Simulation summary

Within hybrid DFT (HSE06), a substitutional N impurity at the O site (3-fold site) in rhombohedral SnPbLa$_2$O$_6$ in R3 (1 in 24) is found to have a theoretical largest energy gap near the Fermi level of 2.148 eV, a theoretical E$_{gap}$ (HOMO-LUMO) of 1.264 eV, a net spin magnetic moment per cell of 1 μB and a highest spin moment of any atom of 0.424 μB.

Within HSE06+D3(BJ), a substitutional As impurity at the S site (site 1 of 2) in triclinic GaSH in P1 (1 in 8) is found to have a theoretical largest energy gap near the Fermi level of 1.771 eV, a theoretical E$_{gap}$ (HOMO-LUMO) of 0.590 eV, a net spin magnetic moment per cell of 1 μB and a highest spin moment of any atom of 0.265 μB.

Within DD-RSH-CAM, tetragonal La$_2$GeMoO$_8$ in I$\bar{4}$ is found to have a theoretical largest energy gap near the Fermi level of 5.182 eV and a theoretical E$_{gap}$ (HOMO-LUMO) of 5.182 eV.

Within r2SCAN+D4, tetragonal Hg$_2$SiTe$_4$ in I$\bar{4}$ is found to have a theoretical largest energy gap near the Fermi level of 0.913 eV and a theoretical E$_{gap}$ (HOMO-LUMO) of 0.913 eV.

A neutral Fe vacancy (site 3 of 3) in Fe2Ge3 in P-4c2 (40-atom cell) was studied in HSEsol, where its theoretical largest energy gap near the Fermi level equals 0.349 eV and its theoretical E$_{gap}$ (HOMO-LUMO) equals 0.349 eV.

Within DSH, tetragonal Ca$_2$Ba$_2$As$_2$O in I4/mmm is found to have a theoretical largest energy gap near the Fermi level of 1.381 eV and a theoretical E$_{gap}$ (HOMO-LUMO) of 1.381 eV.

A substitutional In impurity at the Ge site in alpha-cristobalite GeO$_2$ in P4$_1$2$_1$2 (1 in 8) was studied in r2SCAN+D3(BJ), where its theoretical largest energy gap near the Fermi level equals 2.025 eV and its theoretical E$_{gap}$ (HOMO-LUMO) equals 1.095 eV. Measurements on undoped GeO2 (rutile, P42/mnm) find a band gap of 4.6 eV.

Within PBE0-1/3+SOC, rhombohedral AgLaSeTe in R$\bar{3}$m is found to have a theoretical largest energy gap near the Fermi level of 3.166 eV and a theoretical E$_{gap}$ (HOMO-LUMO) of 3.166 eV.